Calculated properties

r²SCAN predicts that WRu [P4/mmm] has a rigidity modulus of 129 GPa and a modulus of elasticity of 341 GPa.
r2SCAN+rVV10 gives CsSrAsSe4 [Pnma] a rigidity modulus of 7.3 GPa and a modulus of elasticity of 19.3 GPa.
r2SCAN+U predicts that FeAl(BO3)2 [R-3] has a rigidity modulus of 124 GPa and a modulus of elasticity of 312 GPa.
r2SCAN+U gives Magnéli phase Ti6O11 [P-1] a rigidity modulus of 90 GPa and a modulus of elasticity of 234 GPa.
r²SCAN gives Ba2SrPbMn3O10 [Cmc21] a rigidity modulus of 39 GPa and a modulus of elasticity of 103 GPa.
r2SCAN+U predicts that spinel Li2NiGe3O8 has a rigidity modulus of 87 GPa and a modulus of elasticity of 218 GPa.
r²SCAN predicts that KBeN [I4/mmm] has a rigidity modulus of 9 GPa and a modulus of elasticity of 25 GPa.
r²SCAN gives uvarovite garnet Ca3Cr2Si3O12 a rigidity modulus of 96 GPa and a modulus of elasticity of 240 GPa. Measurements on it find a shear modulus of 92 GPa (uvarovite garnet).
r2SCAN+rVV10 gives Cd2Ge2As3P [C2] a rigidity modulus of 33 GPa and a modulus of elasticity of 84 GPa.
r²SCAN gives LiBO2 [Pna21] a rigidity modulus of 123 GPa and a modulus of elasticity of 298 GPa.
r2SCAN+rVV10 predicts that MgBe3NOF9 [P3c1] has a rigidity modulus of 28 GPa and a modulus of elasticity of 73 GPa.
r²SCAN predicts that Cu6SnSb [P-6m2] has a rigidity modulus of 37 GPa and a modulus of elasticity of 100 GPa.
r²SCAN predicts that Cs8AuIn8Ga3 [R-3c] has a rigidity modulus of 7 GPa and a modulus of elasticity of 19 GPa.
r²SCAN predicts that Na2Co2PtTe6 [P-31m] has a rigidity modulus of 23 GPa and a modulus of elasticity of 57 GPa.
r²SCAN gives Heusler ScPd2Al [Fm-3m] a rigidity modulus of 45 GPa and a modulus of elasticity of 121 GPa.
r²SCAN predicts that MgV2S4 [Pnnm] has a rigidity modulus of 55 GPa and a modulus of elasticity of 130 GPa.
r²SCAN predicts that TiNi6Be2Ga3 [P4mm] has a rigidity modulus of 63 GPa and a modulus of elasticity of 170 GPa.
r2SCAN+rVV10 predicts that Li6Cd5SnSb4 [I-4] has a rigidity modulus of 26 GPa and a modulus of elasticity of 65 GPa.
r²SCAN gives Ta4CoSi [P4/nbm] a rigidity modulus of 131 GPa and a modulus of elasticity of 328 GPa.
r²SCAN gives TaWC2 [P63/mmc] a rigidity modulus of 170 GPa and a modulus of elasticity of 440 GPa.
r²SCAN predicts that Na4ReO5 [P-1] has a rigidity modulus of 47 GPa and a modulus of elasticity of 116 GPa.
r²SCAN predicts that ScTaO4 [I41md] has a rigidity modulus of 99.9 GPa and a modulus of elasticity of 259 GPa.
r2SCAN+U gives NiO(OH) [Pnma] a rigidity modulus of 73 GPa and a modulus of elasticity of 183 GPa.
r2SCAN+rVV10 gives MgZn3N2I2 [Pbca] a rigidity modulus of 19 GPa and a modulus of elasticity of 50 GPa.
r²SCAN gives Fe3N [I41/amd] a rigidity modulus of 37 GPa and a modulus of elasticity of 101 GPa. In the lab, Fe3N (ε, P6322) shows a shear modulus of 78 GPa and a Young's modulus of 203 GPa.
r²SCAN predicts that Si2ON2 [Imm2] has a rigidity modulus of 95 GPa and a modulus of elasticity of 227 GPa. In experiments on Si2ON2 (Cmc21), the shear modulus is 92 GPa (ceramic, hot-pressed) and the Young's modulus is 222 GPa (ceramic, hot pressed with 5 wt% MgO, 99% dense).
r2SCAN+U predicts that TiVO4 [C2/m] has a rigidity modulus of 63 GPa and a modulus of elasticity of 169 GPa.
r²SCAN gives Cu2Pt4SiB2S10 [P2221] a rigidity modulus of 44 GPa and a modulus of elasticity of 115 GPa.
r2SCAN+rVV10 predicts that Cu2MgSiTe4 [I-42m] has a rigidity modulus of 22 GPa and a modulus of elasticity of 59 GPa.
GGA-PBEsol predicts that LiTi4N5 [I4/m] has a rigidity modulus of 200 GPa and a modulus of elasticity of 479 GPa.
r2SCAN+rVV10 gives BiTiSbO6 [P312] a rigidity modulus of 67 GPa and a modulus of elasticity of 176 GPa.
r²SCAN gives Ca4MgS5 [Immm] a rigidity modulus of 44 GPa and a modulus of elasticity of 107 GPa.